Simulation summary

NdNiGe₂ (111) (Cmcm), spin-unpolarized; r2SCAN; work function 4.03 eV